{"compound": "AuMn5", "space_group": "P-62m", "method": "OFR2", "remark": "doubtful", "E_f [eV atom⁻¹]": 0.33}
{"compound": "InPd6Y2", "space_group": "P-3m1", "method": "GGA-PBEsol", "ρ [g/cm^3]": 9.378, "average nearest-neighbor distance [Å]": 2.663, "lattice constant a [Å]": 5.654, "c-axis lattice parameter [Å]": 5.956, "average nearest-neighbor distance at the 15-coordinate Y site [Å]": 3.209}